Compound & Symmetry & Case & Functional & Remark & Result & observed \\
\hline
tetragonal CrFe2Ru & I-4m2, tetragonal & - & RPA@PBEsol & doubtful: it includes the strain energy of another functional's geometry & formation energy per atom 0.1 eV atom⁻¹ & - \\
orthorhombic SnSb & Pmna, orthorhombic & 4 + 4 superlattice & LDA & - & density of states N(E) averaged over approximately EF ± 0.4 eV 0.465 states/eV per atom & - \\
tetragonal NiPdAl & P4/mbm, tetragonal & 1 + 1 superlattice & LDA & - & theoretical E_gap 0.0 eV & - \\
rhombohedral NaTbSe2 & R-3m, rhombohedral & - & PBE0 & - & highest spin moment of any atom 5.904 Bohr magnetons & - \\
cubic TiNbCo4 & F-43m, cubic & 1 + 1 superlattice & PBEsol+SOC & - & magnetic moment per atom 0.2 μB/atom & - \\
tetragonal NbTiWCo & P4mm, tetragonal & - & PET-OMat-S (machine-learned potential) & - & V/N 15 Å³/atom & - \\
orthorhombic ScCoZn & Imma, orthorhombic & - & PBEsol & - & formation energy per atom -0.3 eV atom⁻¹ & - \\
tetragonal LaPdGe2Si & I4mm, tetragonal & - & HISS+SOC & - & density of states N(E) averaged over approximately EF ± 0.4 eV 0.214 states/eV per atom & - \\
B2 MgLi & Pm-3m, cubic & - & WC & - & theoretical E_gap 0.0 eV & - \\
hexagonal Cu10AlIn & P-62m, hexagonal & 1 + 1 superlattice & r2SCAN & - & density of states N(E) averaged over approximately EF ± 0.4 eV 0.270 states/eV per atom & - \\
hexagonal NbS & P-6m2, hexagonal & - & r2SCAN & - & cell length a 3.297 Å; lattice parameter c 3.313 Å; ρ 6.655 g/cc; average nearest-neighbor distance 2.523 Å; average nearest-neighbor distance around S (CN = 6) 2.523 Å & a = 3.32, c = 3.23 Å (WC type, S-poor, in equilibrium with Nb, X-ray powder diffraction) \\
Sc3InS6 & R3 & - & PET-OMat-S (machine-learned potential) & - & arithmetic mean of the Voigt and Reuss shear moduli 30.29 GPa; E_Hill 80.40 GPa; elastic stiffness coefficient c11 117.3 GPa; elastic stiffness coefficient c12 61.71 GPa; elastic stiffness coefficient c13 55.80 GPa; elastic stiffness coefficient c33 116.5 GPa & - \\
hexagonal Ti2ON & P-62m, hexagonal & 1 + 1 superlattice & SevenNet-l3i5 (machine-learned potential) & - & V/N 11 Å³/atom & - \\
trigonal YAgTe2 & P-3m1, trigonal & - & optB88-vdW & - & directionally averaged hole effective mass (harmonic mean) 0.235 m_0 & - \\
orthorhombic TaTiSi2 & Pmc21, orthorhombic & 2 + 2 superlattice & RPA@r²SCAN & - & formation energy per atom -0.5 eV atom⁻¹ & - \\
rhombohedral Ta3Ti3Ge2 & R32, rhombohedral & 1 + 1 superlattice & PET-MAD-S 1.6 (machine-learned potential) & - & arithmetic mean of the Voigt and Reuss shear moduli 63.65 GPa; E_Hill 164.9 GPa; maximum zone-centre vibrational frequency of the computational cell 298.6 cm-1; Voigt-Reuss-Hill Poisson ratio ν_VRH 0.295; polycrystalline longitudinal elastic wave velocity vl 4.555 km s⁻¹; polycrystalline transverse sound velocity 2.454 km s⁻¹ & - \\